DFT results

| compound | case | functional | remark | result |
|---|---|---|---|---|
| alpha-cristobalite SiO<sub>2</sub> (101) surface carrying 4.9 × 10¹⁴ single silanols/cm² | band of the O-H stretch of OH bonded to Si (the higher in wavenumber of 2 such; one mode per cell) at the reacting site after the step O-SiMe3* + Si2Cl6 → O-Si(SiCl3)Cl2* + SiMe3Cl (earlier: SiMe3(NMe2) binds at O-H and loses NMe2 as HNMe2; SiCl3 = trichlorosilyl), 1.6 nm² cell | r²SCAN+rVV10 | such values missed their lab check in r2SCAN+rVV10; the product may have lower forms | wave number (harmonic) 3836 cm^-1; anharmonic frequency (Morse estimate) 3650 cm^-1; harmonic frequency with H replaced by D 2793 cm^-1 |
| pristine (0001) face of beta-Si<sub>3</sub>N<sub>4</sub> | band of the N-C stretch of CH2 bonded to C and N (mixed with the N-C stretch of CH3 bonded to N; the highest in wavenumber of 4 such; one mode per cell) at the reacting site after the step Hf(NEtMe)4 → Hf(NEtMe)3* + NEtMe*, 1.5 nm² cell | r²SCAN+rVV10 | such values missed their lab check in r2SCAN+rVV10; the product may have lower forms | wave number (harmonic) 1193 cm^-1; harmonic frequency with H replaced by D 1181 cm^-1 |